DFT results

Q: What does r2SCAN on HSE06 geometries give for a fluorine-for-carbon substitution in β-SiC (3C polytype, charge +2, spin 1/2, about C3v symmetry, nucleus: Si with 3 C at 1.81 to 1.82 Å, with the most spin, mean of 3 alike) (remark: probably depends on the cell's size; the isotropic part lacks core polarization)?
A: The ²⁹Si isotropic hyperfine coupling constant is -43.3 MHz and the b(²⁹Si) (A∥ = a + 2b) is -14.3 MHz.

Q: What does DD-PBE0 on HSE06 geometries give for an oxygen interstitial defect next to substitutional aluminum in diamond cubic Si (Fd3̄m, cubic) (charge 0, spin 1/2, about Cs symmetry, nucleus: Si with 3 Si at 2.31 to 2.34 Å and 1 Al at 2.55 Å, with the most spin) (remark: this charge is never the stable one; probably depends on the cell's size; sensitive to the k-mesh; the isotropic part lacks core polarization)?
A: The ²⁹Si isotropic hyperfine coupling constant is -28.2 MHz and the b(²⁹Si) (A∥ = a + 2b) is -28.3 MHz.

Task: estimate the PBEsol on HSE06 geometries result for a platinum interstitial defect in α-quartz SiO₂ (P3₂21, trigonal) (charge +1, spin 1/2, about C2 symmetry, nucleus: Si with 4 O at 1.60 to 1.64 Å, 3.28 Å from the atom with the most spin, mean of 2 alike) (remark: the isotropic part lacks core polarization).
Answer: ²⁹Si isotropic hyperfine coupling constant 2.35 MHz and b(²⁹Si) (A∥ = a + 2b) -0.34 MHz

Q: What does HSE06 give for a carbon interstitial defect in zinc-blende SiGe (an ordered alloy, charge -1, spin 1/2, about Cs symmetry, nucleus: Si with 1 C at 1.78 Å and 3 Ge at 2.37 to 2.49 Å, 3.07 Å from the atom with the most spin) (remark: the isotropic part lacks core polarization)?
A: The ²⁹Si isotropic hyperfine coupling constant is -70.7 MHz and the b(²⁹Si) (A∥ = a + 2b) is -1.28 MHz.

Task: estimate the DD-PBE0 on HSE06 geometries result for a silicon vacancy defect in sinoite (Si₂N₂O) (charge -1, spin 1/2, about C1 symmetry, nucleus: Si with 1 O at 1.63 Å and 3 N at 1.71 to 1.74 Å, 1.71 Å from the atom with the most spin, the lower in isotropic coupling's size of 2 such) (remark: this charge is never the stable one; the isotropic part lacks core polarization).
Answer: ²⁹Si isotropic hyperfine coupling constant 32.0 MHz and b(²⁹Si) (A∥ = a + 2b) -1.16 MHz

Q: What does PBEsol on HSE06 geometries give for a tantalum interstitial defect in β-Si₃N₄ (charge 0, spin 1/2, about S6 symmetry, nucleus: Si with 4 N at 1.72 to 1.74 Å, 4.55 Å from the atom with the most spin, mean of 6 alike) (remark: the isotropic part lacks core polarization)?
A: The ²⁹Si isotropic hyperfine coupling constant is 0.62 MHz and the b(²⁹Si) (A∥ = a + 2b) is -0.18 MHz.